RPBE predicts that Re diffusing along the Σ11 (113)[1-10] STGB of fcc Ir (remark: the same calculation in r2SCAN missed its lab check) has an Em of the substitutional Re–Ir vacancy pair along [1-10] of 1.53 eV and an Em of the substitutional Re–Ir vacancy pair along [33-2] of 2.98 eV.